Simulation summary

HSE gives the neutral O vacancy (VO) (site 4 of 14) in alpha-YPS (supercell size: 44 atoms) a calculated largest gap near EF of 3.999 eV and a calculated highest occupied to lowest unoccupied eigenvalue gap of 3.999 eV.

GGA-PBEsol gives V4InC2As [P-6m2] a min. optical phonon freq. at Γ (imag. as negative) of 79.58 cm-1.